DFT results

GFN1-xTB (tight binding) gives the point defect Sb_Nb in NbMoSe4 (space group P-6m2) (1 in 4) (remark: doubtful: it relaxed to a cell whose proportions differ from the given one's by over 8%) a density of states within about 0.4 eV of the Fermi level of 0.469 states/eV per atom. PET-MAD-S 1.6 (machine-learned potential) predicts that TiMoWSnS8 (space group P-1) has an elastic Debye temperature of 300.8 K. PBE+D3 gives InAlS3 (space group Cm) (remark: doubtful) a mean electron effective mass of 0.41 electron masses. WC predicts that a (110) film of CaAu2Cd (about 7 Å thick, with Mg for the outermost Ca) has a work function of 4.3 eV. PBE predicts that Ba2NaAgCu2O4 (space group P-1) has a lattice constant a of 5.532 Å, a lattice constant b of 6.391 Å and a lattice constant c of 6.794 Å. PBE+D3(BJ) gives Y substituting for Hf in HfSSe (space group P3m1) (1 in 9) a computed widest gap near the Fermi level of 0.729 eV and a computed gap between filled and empty levels of 0.000 eV. PBEsol gives Nb5V2 (space group C2/m) a density of states within about 0.2 eV of the Fermi level of 1.527 states/eV per atom, a shear modulus (Hill average) of 25.58 GPa and a Young's modulus (Hill average) of 73.30 GPa. LDA predicts that O substituting for As (next to 2 Al, 2 Ga and 2 Sc) in ScGaAl2As4 (space group I4/mmm) (1 in 16) has a density of states within about 0.4 eV of the Fermi level of 0.312 states/eV per atom.